First-principles data

formula	symmetry	case	theory	result
Cs2Li2ZrTe4	C2/m	-	DFT (r2SCAN)	formation energy per atom -1.2 eV per atom
BaAu$_2$S$_4$O$_{16}$	No. 12	-	r²SCAN+rVV10	net spin moment 0.0 μB/atom
Th$_2$NaS$_6$	No. 25	-	r²SCAN+rVV10	formation energy with respect to competing phases 91 meV atom⁻¹; electronic density of states at the Fermi level N(E$_F$) 0.06 per eV per atom
orthorhombic SiCH₂Br₂	Ima2, orthorhombic	-	r²SCAN+rVV10	formation energy per atom -0.5 eV per atom
TlNaRb$_2$Br$_6$	No. 225	-	an optimally tuned hybrid (PBE-based, with a spin-orbit correction)	calculated difference between the minimum direct gap and the fundamental gap with the optimally tuned hybrid functional 0.00 eV
HgRb$_2$Cl$_4$	No. 123	-	r²SCAN+rVV10	theoretical density 3.66 g cm⁻³; formation energy with respect to competing phases 75 meV atom⁻¹; cohesive energy 2.73 eV per atom
TaRb$_3$O$_4$	No. 62	gap: HSE06, wavelength: 420, thickness: 500	r²SCAN+rVV10 with independent particles and HSE06's gap, at 420 nm	refractive index n at 420 nm (below the direct band gap) 1.71; optical birefringence at λ = 420 nm (provided ħω is below the direct bandgap) 0.002
CdZr$_2$Te	No. 225	wavelength: 633, thickness: 10	DFT (PBEsol)	minimum plasma energy over polarizations 4.20 eV; 633 nm reflectivity 74 %; −ε′/ε″ (633 nm) 1.12; L* 84; a* value 6; CIE b* 4